Simulation summary

formula	space group	theory	result
Ca47O16Sn16V	#139	r2SCAN	mass density 3.83 g cm⁻³; energy above the convex hull of competing phases 14 meV per atom; E_coh 4.28 eV per atom; total density of states (TDOS) at EF 0.00 per eV per atom
Mn2Pt5Zn	#55	r2SCAN	mass density 16.21 g cm⁻³; energy above the convex hull of competing phases 4 meV per atom; E_coh 5.14 eV per atom; total density of states (TDOS) at EF 0.39 per eV per atom
Y16Bi15CuO48	P1	r2SCAN	mass density 6.96 g cm⁻³; energy above the convex hull of competing phases 87 meV per atom; E_coh 5.50 eV per atom
O7Si2Tl6	#147	r2SCAN+rVV10	mass density 7.43 g cm⁻³; energy above the convex hull of competing phases -56 meV per atom; E_coh 4.63 eV per atom